DFT results

DD-PBE0 on HSE06 geometries predicts that N_O–Al_La in A-type lanthanum(III) oxide (charge +2, spin 1/2, on the O site with 4 La at a mean 2.39 Å, about C1 symmetry, nucleus: La with 7 O at 2.33 to 2.82 Å and 1 N at 2.88 Å, 2.88 Å from the atom with the most spin) (remark: the isotropic part lacks core polarization) has an isotropic ¹³⁹La hyperfine coupling a of -16.8 MHz and an axial ¹³⁹La hyperfine coupling b (A∥ = a + 2b) of 4.27 MHz.